HSEsol run on LaLi3As2, (10-10) film, approximately 11 Å thick finished: theoretical direct gap Eg,dir = 0.867 eV
hybrid DFT (HSE06) run on RbNa2SbO4 (space group I-42m), (100) surface, 14.9 Å film finished: theoretical direct gap Eg,dir = 4.087 eV
DFT (PBEsol) run on Na6OTe2(10-10) slab (space group P-3m1), 17.6 Å thick layer finished: theoretical direct gap Eg,dir = 1.262 eV
WC run on tetragonal CsAuBr3 perovskite (space group I4/mmm), (100) surface, 7.6 Å film finished: theoretical direct gap Eg,dir = 1.329 eV [experiment: bulk CsAuBr3 (distorted perovskite, I4/mmm): optical gap = 1.6 eV (optical reflectivity)]
DFT (PBEsol) run on phenacite-type germanium nitride finished: theoretical direct gap Eg,dir = 2.133 eV
DFT (PBEsol) run on BiRhCa(100) slab (space group Pnma), 3.6 Å thick layer finished: theoretical direct gap Eg,dir = 0.363 eV
PBEsol+D3(BJ) run on ordered Ga0.4Al0.6P(100) slab (space group C2), 4.3 Å thick layer finished: theoretical direct gap Eg,dir = 1.083 eV
HISS run on InNbO4 (space group C2/m) finished: theoretical direct gap Eg,dir = 6.295 eV
r2SCAN+rVV10+SOC run on RaFAt (space group P4/nmm) finished: theoretical direct gap Eg,dir = 2.839 eV
r2SCAN+SOC run on AlGa2NAs2(010) slab (space group Cm), 3.7 Å thick layer finished: theoretical direct gap Eg,dir = 2.687 eV
LAK run on CoPTe(010) slab (space group Pca21), 11.6 Å thick layer finished: theoretical direct gap Eg,dir = 0.759 eV
DFT (LDA) run on GaAuSe2(010) slab (space group Pna21), 8.5 Å thick layer finished: theoretical direct gap Eg,dir = 1.931 eV
DFT (PBEsol) run on InGeGaTe3(11-20) slab (space group P3m1), 6.3 Å thick layer (remark: doubtful: the gap is so narrow that the bands may be crossed or inverted) finished: theoretical direct gap Eg,dir = 0.314 eV
hybrid DFT (HSE06) run on LuFrSe2(11-20) slab (space group R-3m), 4.1 Å thick layer finished: theoretical direct gap Eg,dir = 3.292 eV
rev-vdW-DF2 run on PtSn2S4Se2 (space group Cm), sheet, 2-layer finished: theoretical direct gap Eg,dir = 1.250 eV
sX-LDA run on LaCN2F(100) slab (space group Cmcm), 7.7 Å thick layer finished: theoretical direct gap Eg,dir = 4.183 eV
PBE0@PBE run on MoWS3Se (space group Pm), sheet, 2-layer finished: theoretical direct gap Eg,dir = 2.643 eV
DFT (PBEsol) run on In4CdP4Se(11-20) slab (space group R3m), 4.2 Å thick layer finished: theoretical direct gap Eg,dir = 1.758 eV
HSE03 run on Sn2Se3 (space group Pnma), (010) surface, 8.0 Å film (remark: doubtful: the cells may differ in a second way, such as a distortion that only some of them made, so their differences needn't come from the stated change) finished: theoretical direct gap Eg,dir = 2.232 eV
HISS+SOC run on YSeF (space group P63/mmc), (10-10) surface, 10.5 Å film finished: theoretical direct gap Eg,dir = 3.318 eV
hybrid DFT (HSE06) run on MoYN3(001) slab (space group C2/c), 5.8 Å thick layer finished: theoretical direct gap Eg,dir = 2.479 eV
vdW-DF3-opt2 run on MgCaSrAsSb(110) slab (space group Cmc21), 8.7 Å thick layer finished: theoretical direct gap Eg,dir = 0.660 eV
GW (G0W0@r2SCAN) run on tetragonal sodium borohydride (space group P42/nmc) finished: theoretical direct gap Eg,dir = 9.456 eV
rSCAN run on GaS2 (space group P-1), sheet, 1 layer thick finished: theoretical direct gap Eg,dir = 1.503 eV